compound  space group  system  functional  remark  change in unrelaxed cleavage energy per Ru atom with respect to the pristine crystal [eV]  σ_max of the rigid traction–separation curve (estimated at the r²SCAN peak position) [GPa]  relative change in peak traction compared with the pure crystal, estimated at the r2SCAN peak opening [%]
Rh  Fm-3m, no. 225  brittle cleavage along a (111) sheet of Ru solutes occupying Rh lattice sites, Ru areal density 4.0 nm⁻², i.e. 1 per 4 in-plane primitive cells, uncharged cell, interlayer spacing 2.19 Å at the cut  r2SCAN+rVV10 on r2SCAN geometries  not checked against measurements; may be of another magnetic state; r2SCAN probably overstates the clean faces' magnetism  0.31  38.6  4.0